Compound, Space group, Case, Method, Electronic DOS g(EF) [states/eV per atom]
CSi3, P-4m2, at 3 GPa, DFT-PBE, 0.125